Task: estimate the PBEsol ΔSCF on r2SCAN+rVV10 geometries result for a surface Zr atom (bonded to 5 O and 2 F; 1.4 Å below the surface's top heavy atom; one of 4 alike) of monoclinic ZrO₂ with a fluorinated (001) face carrying bridging fluorine at an areal density of 7.5 nm⁻² (remark: its lab check passed, but had no case like this; its calibration, in a metal, may not carry over; less sure for a transition metal in a compound).
Answer: core-level Zr 3d5/2 binding energy (from the vacuum level, calibrated to one measured line) 187.69 eV